Mo₄Nb₂Ti₁₀N₁₅ (I4/mmm, No. 139) by r2SCAN => density ρ 6.77 g/cm3, energy relative to competing phases 42 meV atom⁻¹, cohesive energy (E_coh) 6.46 eV atom⁻¹, DOS(EF) 0.46 per eV per atom
W₃AlN₆ (P6₃/mcm, No. 193) by r2SCAN => density ρ 11.44 g/cm3, cohesive energy (E_coh) 6.32 eV atom⁻¹
ZnYC₆ (P6/mmm, No. 191) by r2SCAN+D4 => density ρ 4.13 g/cm3, DOS(EF) 0.257 per eV per atom
AlTaN2 (P63/mmc) by r2SCAN => density ρ 10.42 g/cm3, energy relative to competing phases 112 meV atom⁻¹, cohesive energy (E_coh) 6.65 eV atom⁻¹
Ir₆AuMg₅Ca₁₂O₃₆ (P-1, No. 2) by r2SCAN => density ρ 6.06 g/cm3, energy relative to competing phases 30 meV atom⁻¹, cohesive energy (E_coh) 5.22 eV atom⁻¹
Mo₂TaRuSc₁₇O₃₆ (P1, No. 1) by r2SCAN => density ρ 4.68 g/cm3, energy relative to competing phases 26 meV atom⁻¹, cohesive energy (E_coh) 6.86 eV atom⁻¹
RbCsSiTe₃ (P2/m, No. 10) by r2SCAN+rVV10 => density ρ 4.15 g/cm3, energy relative to competing phases 10 meV atom⁻¹, cohesive energy (E_coh) 3.14 eV atom⁻¹
Mg₂₃Er₆ (Fm-3m, No. 225) by r2SCAN => density ρ 3.69 g/cm3, energy relative to competing phases 13 meV atom⁻¹, DOS(EF) 0.57 per eV per atom
Cd₂Ca₆As₂S₅ (R-3m, No. 166) by r2SCAN => density ρ 3.63 g/cm3, energy relative to competing phases 36 meV atom⁻¹, cohesive energy (E_coh) 4.20 eV atom⁻¹
Ti₆BiPb₁₇O₃₆ (Pm, No. 6) by r2SCAN+rVV10 => density ρ 8.32 g/cm3, energy relative to competing phases 119 meV atom⁻¹, cohesive energy (E_coh) 4.89 eV atom⁻¹
HgMg₂Se₂ (P3c1, No. 158) by r2SCAN+rVV10 => density ρ 5.14 g/cm3, energy relative to competing phases 126 meV atom⁻¹, cohesive energy (E_coh) 3.01 eV atom⁻¹
Ti₂PbRb₂O₆ (I4/mmm, No. 139) by r2SCAN => density ρ 5.54 g/cm3, energy relative to competing phases 85 meV atom⁻¹, cohesive energy (E_coh) 5.32 eV atom⁻¹
Hg₃Ge₂₃ (Pm-3n, No. 223) by r2SCAN+rVV10 => density ρ 6.37 g/cm3, energy relative to competing phases 37 meV atom⁻¹, cohesive energy (E_coh) 3.64 eV atom⁻¹
ScHf₂Ge₄VSe₁₂ (P3, No. 143) by r2SCAN+rVV10 => density ρ 5.77 g/cm3, energy relative to competing phases 56 meV atom⁻¹, cohesive energy (E_coh) 4.46 eV atom⁻¹, DOS(EF) 0.23 per eV per atom
Sn₃AlCa₄NaTe₄O₂₄ (P312, No. 149) by r2SCAN+rVV10 => density ρ 5.08 g/cm3, energy relative to competing phases 21 meV atom⁻¹, cohesive energy (E_coh) 4.87 eV atom⁻¹
GaZrSc₂ (P4/mmm, No. 123) by r2SCAN => density ρ 4.97 g/cm3, energy relative to competing phases 89 meV atom⁻¹, cohesive energy (E_coh) 4.47 eV atom⁻¹, DOS(EF) 0.78 per eV per atom
Sn₂Ag₃Si₃P₆ (I-43m, No. 217) by r2SCAN+rVV10 => density ρ 4.96 g/cm3, energy relative to competing phases -57 meV atom⁻¹, cohesive energy (E_coh) 3.90 eV atom⁻¹
IrNiGe₂ (P2₁/c, No. 14) by r2SCAN => density ρ 11.29 g/cm3, energy relative to competing phases -41 meV atom⁻¹, cohesive energy (E_coh) 5.24 eV atom⁻¹, DOS(EF) 0.10 per eV per atom
Nb3Cu (P4/nmm) by r2SCAN => density ρ 8.58 g/cm3, energy relative to competing phases 33 meV atom⁻¹, cohesive energy (E_coh) 5.77 eV atom⁻¹, DOS(EF) 0.83 per eV per atom
SnHgAg₂Se₃S (Cm, No. 8) by r2SCAN+rVV10 => density ρ 6.27 g/cm3, energy relative to competing phases 24 meV atom⁻¹, cohesive energy (E_coh) 2.98 eV atom⁻¹
AuLiO₂ (P4₂/mmc, No. 131) by r2SCAN => density ρ 8.35 g/cm3, energy relative to competing phases -88 meV atom⁻¹, cohesive energy (E_coh) 3.66 eV atom⁻¹
SrSi₆N₈ (Pmn2₁, No. 31) by r2SCAN => density ρ 3.42 g/cm3, energy relative to competing phases 121 meV atom⁻¹, cohesive energy (E_coh) 5.72 eV atom⁻¹
Be₄CdTe₅ (Imm2, No. 44) by r2SCAN+rVV10 => density ρ 5.34 g/cm3, energy relative to competing phases 29 meV atom⁻¹, cohesive energy (E_coh) 3.38 eV atom⁻¹
MoB₆O₁₂ (R-3, No. 148) by r2SCAN+rVV10 => density ρ 2.46 g/cm3, energy relative to competing phases 101 meV atom⁻¹, cohesive energy (E_coh) 6.48 eV atom⁻¹